Computed values

V_In–H complex near the a-HfO₂/a-In₂O₃ interface, 0.8 Å into the amorphous In2O3 from interface 1 / HISS (remark: one site in one model; includes a wider rearrangement of the stack; involves a charge at which the stack's own anions bond to each other; the same calculation in HSE06 missed its lab check) / thermodynamic charge-state transition energy (+3/+2) measured from the valence band top of amorphous In₂O₃: 1.31 eV